{"compound": "ferroelectric orthorhombic HfO₂", "system": "fluorine-on-oxygen substitution adjacent to a zirconium-on-hafnium substitution (FO–ZrHf), charge 0, spin 1/2, on the O site with 3 Hf at a mean 2.10 Å, about C1 symmetry, nucleus: Hf with 7 O at 2.06 to 2.25 Å, 3.22 Å from the atom with the most spin", "method": "DFT-HSE06", "remark": "hardly checked against measurements for such a metal; the electron may be partly the host's own; the isotropic part lacks core polarization", "isotropic hyperfine coupling constant of ¹⁷⁷Hf [MHz]": -10.0, "dipolar ¹⁷⁷Hf hyperfine coupling constant T (A∥ = a_iso + 2T) [MHz]": 3.30}